Computed values

We ran r²SCAN on hexagonal Zr6Al2P(10-10) (space group P-62m) (slab thickness = 13.0 Å) and found that its WF is 3.76 eV.